Calculated properties

crystal & case & method & remark & E_seg at the most favorable segregation site, relative to a substitutional site in bulk Mo (negative if bound) [eV] \\
\hline
W solute at the Σ13 (510)/[001] symmetrical tilt grain boundary of bcc Mo & areal solute density 1/0.76 nm⁻² & DFT (PBEsol) & the same calculation in r2SCAN missed its lab check & 0.03 \\